Computed values

When Au3NbTe4 in P-43m, cubic (-3% biaxial strain parallel to (110)) is calculated with PBEsol, the lowest zone-center optical phonon frequency (negative if imaginary) is 34.13 cm-1.
We ran vdW-DF on BaNi2P2 in I4/mmm, tetragonal and found that its lowest zone-center optical phonon frequency (negative if imaginary) is 80.73 cm-1.
We ran PBEsol on CoNiPt2 in P2/m, monoclinic (under biaxial strain of +2.4% in the (001) plane, other dimensions fixed) and found that its lowest zone-center optical phonon frequency (negative if imaginary) is 70.29 cm-1.
We ran PET-OMAD-S+D3(BJ) (machine-learned potential) on chalcopyrite AgGaSe2 and found that its lowest zone-center optical phonon frequency (negative if imaginary) is 12.15 cm-1.